{"compound": "methylated amorphous SiO2 (a model of SiOCH), with 2.8 Si-CH3 and 1.4 OH per nm², carrying the product of O-H* + CoCp2 → O-Co(C5H5)* + CpH", "system": "reaction Co(C5H5)* + H2 → CoH* + CpH, 1.45 nm² supercell", "method": "r2SCAN+rVV10", "remark": "one patch of a glass that a learned potential made; the precursor's own reaction is doubtful; the slab may have a lower form", "d(Co–H) of the new bond in the product [angstrom]": 1.54}